DFT results

Task: estimate the transition-state theory with Eckart tunneling on PW6B95-D3(BJ)//ωB97X-D3(BJ) result for the protonolysis reaction WBr5(g) + CH3CH2OH(g) → W(CH3CH2O)Br4(g) + HBr(g) (remark: the same calculation in ωB97M-V missed its lab check on rates; strong spin-orbit coupling is left out).
Answer: log10 of the high-pressure-limit rate constant (cm³ molecule⁻¹ s⁻¹) at 100 °C -14.9, log10 of the high-pressure-limit rate constant (cm³ molecule⁻¹ s⁻¹) at 200 °C -14.9, log10 of the high-pressure-limit rate constant (cm³ molecule⁻¹ s⁻¹) at 300 °C -15.0 and log10 of the high-pressure-limit rate constant (cm³ molecule⁻¹ s⁻¹) at 400 °C -15.0

Q: What does transition-state theory with Eckart tunneling on PW6B95-D3(BJ)//ωB97X-D3(BJ) give for the bimolecular gas-phase exchange GeH2(CH3)2 + Al(CH3)3 → GeH(CH3)3 + AlH(CH3)2 (remark: not checked against measurements)?
A: The log10 of the high-pressure-limit rate constant (cm³ molecule⁻¹ s⁻¹) at 100 °C is -27.8, the log10 of the high-pressure-limit rate constant (cm³ molecule⁻¹ s⁻¹) at 200 °C is -25.1, the log10 of the high-pressure-limit rate constant (cm³ molecule⁻¹ s⁻¹) at 300 °C is -23.3 and the log10 of the high-pressure-limit rate constant (cm³ molecule⁻¹ s⁻¹) at 400 °C is -22.0.

Task: estimate the transition-state theory with Eckart tunneling on ωB97M-V//ωB97X-D3(BJ) result for the gas-phase oxidative addition IrH(CO)3 + Si2H6 → IrH(SiH3)2(CO)3 (remark: this method missed its lab check on rates; may be far slower at low pressure).
Answer: log10 of the high-pressure-limit rate constant (cm³ molecule⁻¹ s⁻¹) at 100 °C -16.9, log10 of the high-pressure-limit rate constant (cm³ molecule⁻¹ s⁻¹) at 200 °C -16.4, log10 of the high-pressure-limit rate constant (cm³ molecule⁻¹ s⁻¹) at 300 °C -16.1 and log10 of the high-pressure-limit rate constant (cm³ molecule⁻¹ s⁻¹) at 400 °C -15.8

Task: estimate the transition-state theory with Eckart tunneling on r2SCAN-D4//ωB97X-D3(BJ) result for the gas-phase abstraction Cu(P(CH3)3)Cp + NH2 → Cu(P(CH2)(CH3)2)Cp + NH3 (remark: not checked against measurements; overstated, as the saddle lies below the reactants).
Answer: log10 of the high-pressure-limit rate constant (cm³ molecule⁻¹ s⁻¹) at 100 °C -9.9, log10 of the high-pressure-limit rate constant (cm³ molecule⁻¹ s⁻¹) at 200 °C -10.6, log10 of the high-pressure-limit rate constant (cm³ molecule⁻¹ s⁻¹) at 300 °C -11.1 and log10 of the high-pressure-limit rate constant (cm³ molecule⁻¹ s⁻¹) at 400 °C -11.4

Q: What does transition-state theory with Eckart tunneling on PBE0-D3(BJ)//ωB97X-D3(BJ) give for the protonolysis reaction SiH2Cl2(g) + CH3SH(g) → SiHCl2SCH3(g) + H2(g) (remark: the same calculation in ωB97M-V missed its lab check on rates)?
A: The log10 of the high-pressure-limit rate constant (cm³ molecule⁻¹ s⁻¹) at 100 °C is -35.2, the log10 of the high-pressure-limit rate constant (cm³ molecule⁻¹ s⁻¹) at 200 °C is -30.9, the log10 of the high-pressure-limit rate constant (cm³ molecule⁻¹ s⁻¹) at 300 °C is -28.0 and the log10 of the high-pressure-limit rate constant (cm³ molecule⁻¹ s⁻¹) at 400 °C is -26.0.

Q: What does transition-state theory with Eckart tunneling on PW6B95-D3(BJ)//ωB97X-D3(BJ) give for the protonolysis reaction SiH2ClF(g) + HF(g) → SiH2F2(g) + HCl(g) (remark: the same calculation in ωB97M-V missed its lab check on rates)?
A: The log10 of the high-pressure-limit rate constant (cm³ molecule⁻¹ s⁻¹) at 100 °C is -25.9, the log10 of the high-pressure-limit rate constant (cm³ molecule⁻¹ s⁻¹) at 200 °C is -23.1, the log10 of the high-pressure-limit rate constant (cm³ molecule⁻¹ s⁻¹) at 300 °C is -21.3 and the log10 of the high-pressure-limit rate constant (cm³ molecule⁻¹ s⁻¹) at 400 °C is -20.0.

Q: What does transition-state theory with Eckart tunneling on ωB97M-V//ωB97X-D3(BJ) give for the abstraction SiH2I2(g) + SiCl3(g) → SiH2I(g) + SiCl3I(g)?
A: The log10 of the high-pressure-limit rate constant (cm³ molecule⁻¹ s⁻¹) at 100 °C is -16.7, the log10 of the high-pressure-limit rate constant (cm³ molecule⁻¹ s⁻¹) at 200 °C is -16.2, the log10 of the high-pressure-limit rate constant (cm³ molecule⁻¹ s⁻¹) at 300 °C is -15.9 and the log10 of the high-pressure-limit rate constant (cm³ molecule⁻¹ s⁻¹) at 400 °C is -15.6.

Task: estimate the transition-state theory with Eckart tunneling on PBE0-D3(BJ)//ωB97X-D3(BJ) result for the gas-phase silylation Ni(Me-amd)2 + Si2H6 → Ni(Me-amd)(SiH3) + SiH3N(C(CH3)(NCH3))(CH3) (Me-amd: N,N'-dimethylacetamidinate) (remark: not checked against measurements; needs a change of spin, so may be far slower; another path, which needs no crossing of spins, may set the rate; a far lower saddle may exist; another path may be far faster).
Answer: base-10 logarithm of the bimolecular rate constant in cm³ molecule⁻¹ s⁻¹ for the triplet path at 100 °C in the high-pressure limit -20.5, base-10 logarithm of the bimolecular rate constant in cm³ molecule⁻¹ s⁻¹ for the triplet path at 200 °C in the high-pressure limit -19.3, base-10 logarithm of the bimolecular rate constant in cm³ molecule⁻¹ s⁻¹ for the triplet path at 300 °C in the high-pressure limit -18.4 and base-10 logarithm of the bimolecular rate constant in cm³ molecule⁻¹ s⁻¹ for the triplet path at 400 °C in the high-pressure limit -17.7

Task: estimate the transition-state theory with Eckart tunneling on PBE0-D3(BJ)//ωB97X-D3(BJ) result for the gas-phase protolysis SiH2FN(CH3)2 + HF → SiHF2N(CH3)2 + H2 (remark: the same calculation in ωB97M-V missed its lab check on rates).
Answer: log10 of the high-pressure-limit rate constant (cm³ molecule⁻¹ s⁻¹) at 100 °C -26.5, log10 of the high-pressure-limit rate constant (cm³ molecule⁻¹ s⁻¹) at 200 °C -23.8, log10 of the high-pressure-limit rate constant (cm³ molecule⁻¹ s⁻¹) at 300 °C -21.9 and log10 of the high-pressure-limit rate constant (cm³ molecule⁻¹ s⁻¹) at 400 °C -20.6

Task: estimate the transition-state theory with Eckart tunneling on ωB97M-V//ωB97X-D3(BJ) result for the gas-phase oxidative addition Ir(hfac)(CO) + N2H4 → Ir(hfac)(NH2)2(CO) (hfac: hexafluoroacetylacetonate) (remark: this method missed its lab check on rates; spin-contaminated; overstated, as the saddle lies below the reactants; may be far slower at low pressure).
Answer: log10 of the high-pressure-limit rate constant (cm³ molecule⁻¹ s⁻¹) at 100 °C -14.4, log10 of the high-pressure-limit rate constant (cm³ molecule⁻¹ s⁻¹) at 200 °C -14.4, log10 of the high-pressure-limit rate constant (cm³ molecule⁻¹ s⁻¹) at 300 °C -14.4 and log10 of the high-pressure-limit rate constant (cm³ molecule⁻¹ s⁻¹) at 400 °C -14.3

Q: What does transition-state theory with Eckart tunneling on PBE0-D3(BJ)//ωB97X-D3(BJ) give for the protonolysis reaction GeH3OH(g) + H2O(g) → GeH2(OH)2(g) + H2(g) (remark: the same calculation in ωB97M-V missed its lab check on rates)?
A: The log10 of the high-pressure-limit rate constant (cm³ molecule⁻¹ s⁻¹) at 100 °C is -34.4, the log10 of the high-pressure-limit rate constant (cm³ molecule⁻¹ s⁻¹) at 200 °C is -30.1, the log10 of the high-pressure-limit rate constant (cm³ molecule⁻¹ s⁻¹) at 300 °C is -27.2 and the log10 of the high-pressure-limit rate constant (cm³ molecule⁻¹ s⁻¹) at 400 °C is -25.1.

Q: What does transition-state theory with Eckart tunneling on PW6B95-D3(BJ)//ωB97X-D3(BJ) give for the gas-phase oxidative addition Rh(Me-amd)(CO)2 + HBr → RhH(Me-amd)Br(CO)2 (Me-amd: N,N'-dimethylacetamidinate) (remark: the same calculation in ωB97M-V missed its lab check on rates; may be far slower at low pressure)?
A: The log10 of the high-pressure-limit rate constant (cm³ molecule⁻¹ s⁻¹) at 100 °C is -19.6, the log10 of the high-pressure-limit rate constant (cm³ molecule⁻¹ s⁻¹) at 200 °C is -18.3, the log10 of the high-pressure-limit rate constant (cm³ molecule⁻¹ s⁻¹) at 300 °C is -17.5 and the log10 of the high-pressure-limit rate constant (cm³ molecule⁻¹ s⁻¹) at 400 °C is -16.9.

Task: estimate the transition-state theory with Eckart tunneling on ωB97M-V//ωB97X-D3(BJ) result for the gas-phase ligand exchange CrO2Cl2 + (CH3)3CNH2 → CrO2((CH3)3CNH)Cl + HCl (remark: this method missed its lab check on rates).
Answer: log10 of the high-pressure-limit rate constant (cm³ molecule⁻¹ s⁻¹) at 100 °C -21.2, log10 of the high-pressure-limit rate constant (cm³ molecule⁻¹ s⁻¹) at 200 °C -20.0, log10 of the high-pressure-limit rate constant (cm³ molecule⁻¹ s⁻¹) at 300 °C -19.2 and log10 of the high-pressure-limit rate constant (cm³ molecule⁻¹ s⁻¹) at 400 °C -18.6

Task: estimate the transition-state theory with Eckart tunneling on PW6B95-D3(BJ)//ωB97X-D3(BJ) result for the gas-phase protolysis WH2Cp2 + PH3 → WH2(PH2)Cp + CpH (remark: the same calculation in ωB97M-V missed its lab check on rates).
Answer: log10 of the high-pressure-limit rate constant (cm³ molecule⁻¹ s⁻¹) at 100 °C -40.9, log10 of the high-pressure-limit rate constant (cm³ molecule⁻¹ s⁻¹) at 200 °C -34.7, log10 of the high-pressure-limit rate constant (cm³ molecule⁻¹ s⁻¹) at 300 °C -31.0 and log10 of the high-pressure-limit rate constant (cm³ molecule⁻¹ s⁻¹) at 400 °C -28.3

Q: What does transition-state theory with Eckart tunneling on r2SCAN-D4//ωB97X-D3(BJ) give for the gas-phase protolysis SiHCl3 + HBr → SiHBrCl2 + HCl (remark: the same calculation in ωB97M-V missed its lab check on rates)?
A: The log10 of the high-pressure-limit rate constant (cm³ molecule⁻¹ s⁻¹) at 100 °C is -32.6, the log10 of the high-pressure-limit rate constant (cm³ molecule⁻¹ s⁻¹) at 200 °C is -28.4, the log10 of the high-pressure-limit rate constant (cm³ molecule⁻¹ s⁻¹) at 300 °C is -25.6 and the log10 of the high-pressure-limit rate constant (cm³ molecule⁻¹ s⁻¹) at 400 °C is -23.6.

Q: What does transition-state theory with Eckart tunneling on PW6B95-D3(BJ)//ωB97X-D3(BJ) give for the silyl-transfer reaction Ta(CH3O)5 + Si2H6 → Ta(CH3O)4(SiH3) + SiH3OCH3 in the gas phase (remark: not checked against measurements)?
A: The log10 of the high-pressure-limit rate constant (cm³ molecule⁻¹ s⁻¹) at 100 °C is -25.7, the log10 of the high-pressure-limit rate constant (cm³ molecule⁻¹ s⁻¹) at 200 °C is -23.6, the log10 of the high-pressure-limit rate constant (cm³ molecule⁻¹ s⁻¹) at 300 °C is -22.2 and the log10 of the high-pressure-limit rate constant (cm³ molecule⁻¹ s⁻¹) at 400 °C is -21.2.

Q: What does transition-state theory with Eckart tunneling on PBE0-D3(BJ)//ωB97X-D3(BJ) give for the abstraction GeCl4(g) + GeH3(g) → GeCl3(g) + GeH3Cl(g)?
A: The log10 of the high-pressure-limit rate constant (cm³ molecule⁻¹ s⁻¹) at 100 °C is -14.3, the log10 of the high-pressure-limit rate constant (cm³ molecule⁻¹ s⁻¹) at 200 °C is -13.9, the log10 of the high-pressure-limit rate constant (cm³ molecule⁻¹ s⁻¹) at 300 °C is -13.7 and the log10 of the high-pressure-limit rate constant (cm³ molecule⁻¹ s⁻¹) at 400 °C is -13.5.

Q: What does transition-state theory with Eckart tunneling on ωB97M-V//ωB97X-D3(BJ) give for the gas-phase ligand exchange Mo((CH3)3CN)2(N(CH3)2)2 + SiH2Cl2 → MoH((CH3)3CN)2(N(CH3)2) + SiHCl2N(CH3)2 (remark: not checked against measurements; overstated, as the saddle lies below the reactants)?
A: The log10 of the high-pressure-limit rate constant (cm³ molecule⁻¹ s⁻¹) at 100 °C is -17.5, the log10 of the high-pressure-limit rate constant (cm³ molecule⁻¹ s⁻¹) at 200 °C is -17.5, the log10 of the high-pressure-limit rate constant (cm³ molecule⁻¹ s⁻¹) at 300 °C is -17.4 and the log10 of the high-pressure-limit rate constant (cm³ molecule⁻¹ s⁻¹) at 400 °C is -17.4.

Q: What does transition-state theory with Eckart tunneling on PBE0-D3(BJ)//ωB97X-D3(BJ) give for the protonolysis reaction GeCl4(g) + PH3(g) → GeCl3PH2(g) + HCl(g) (remark: the same calculation in ωB97M-V missed its lab check on rates)?
A: The log10 of the high-pressure-limit rate constant (cm³ molecule⁻¹ s⁻¹) at 100 °C is -30.5, the log10 of the high-pressure-limit rate constant (cm³ molecule⁻¹ s⁻¹) at 200 °C is -26.7, the log10 of the high-pressure-limit rate constant (cm³ molecule⁻¹ s⁻¹) at 300 °C is -24.3 and the log10 of the high-pressure-limit rate constant (cm³ molecule⁻¹ s⁻¹) at 400 °C is -22.5.

Q: What does transition-state theory with Eckart tunneling on ωB97M-V//ωB97X-D3(BJ) give for the gas-phase reaction Ru(cyclo[CHCHCHCHN])(EtCp) + Si(NH2)4 → Ru(cyclo[CHCHCHCHN])(NHSi(NH2)3) + EtCpH (second reactant: a molecular model of an amino group; surface modeled: silicon nitride; EtCpH: 1-ethylcyclopentadiene) (remark: not checked against measurements; another of the model's groups binds in the highest saddle, which may lie too low)?
A: The log10 of the high-pressure-limit rate constant (cm³ molecule⁻¹ s⁻¹) at 100 °C is -43.1, the log10 of the high-pressure-limit rate constant (cm³ molecule⁻¹ s⁻¹) at 200 °C is -37.4, the log10 of the high-pressure-limit rate constant (cm³ molecule⁻¹ s⁻¹) at 300 °C is -33.7 and the log10 of the high-pressure-limit rate constant (cm³ molecule⁻¹ s⁻¹) at 400 °C is -31.0.

Task: estimate the transition-state theory with Eckart tunneling on PBE0-D3(BJ)//ωB97X-D3(BJ) result for the gas-phase ligand exchange SiH2(CH3)(N(CH3)2) + Al(CH3)3 → SiH(CH3)2(N(CH3)2) + AlH(CH3)2 (remark: not checked against measurements).
Answer: log10 of the high-pressure-limit rate constant (cm³ molecule⁻¹ s⁻¹) at 100 °C -21.6, log10 of the high-pressure-limit rate constant (cm³ molecule⁻¹ s⁻¹) at 200 °C -20.4, log10 of the high-pressure-limit rate constant (cm³ molecule⁻¹ s⁻¹) at 300 °C -19.5 and log10 of the high-pressure-limit rate constant (cm³ molecule⁻¹ s⁻¹) at 400 °C -18.9

Q: What does transition-state theory with Eckart tunneling on PW6B95-D3(BJ)//ωB97X-D3(BJ) give for the protonolysis reaction Nb(CH3O)5(g) + N2H4(g) → Nb(NH2NH)(CH3O)4(g) + CH3OH(g) (remark: the same calculation in ωB97M-V missed its lab check on rates)?
A: The log10 of the high-pressure-limit rate constant (cm³ molecule⁻¹ s⁻¹) at 100 °C is -18.2, the log10 of the high-pressure-limit rate constant (cm³ molecule⁻¹ s⁻¹) at 200 °C is -17.6, the log10 of the high-pressure-limit rate constant (cm³ molecule⁻¹ s⁻¹) at 300 °C is -17.1 and the log10 of the high-pressure-limit rate constant (cm³ molecule⁻¹ s⁻¹) at 400 °C is -16.7.

Task: estimate the transition-state theory with Eckart tunneling on ωB97M-V//ωB97X-D3(BJ) result for the abstraction InCl3(g) + GeH3(g) → InCl2(g) + GeH3Cl(g) (remark: overstated, as the saddle lies below the reactants).
Answer: log10 of the high-pressure-limit rate constant (cm³ molecule⁻¹ s⁻¹) at 100 °C -13.1, log10 of the high-pressure-limit rate constant (cm³ molecule⁻¹ s⁻¹) at 200 °C -13.1, log10 of the high-pressure-limit rate constant (cm³ molecule⁻¹ s⁻¹) at 300 °C -13.1 and log10 of the high-pressure-limit rate constant (cm³ molecule⁻¹ s⁻¹) at 400 °C -13.1

Task: estimate the transition-state theory with Eckart tunneling on ωB97M-V//ωB97X-D3(BJ) result for the gas-phase protolysis NiCp2 + CH3CH2OH → Ni(CH3CH2O)Cp + CpH (remark: this method missed its lab check on rates).
Answer: log10 of the high-pressure-limit rate constant (cm³ molecule⁻¹ s⁻¹) at 100 °C -27.7, log10 of the high-pressure-limit rate constant (cm³ molecule⁻¹ s⁻¹) at 200 °C -24.9, log10 of the high-pressure-limit rate constant (cm³ molecule⁻¹ s⁻¹) at 300 °C -23.0 and log10 of the high-pressure-limit rate constant (cm³ molecule⁻¹ s⁻¹) at 400 °C -21.7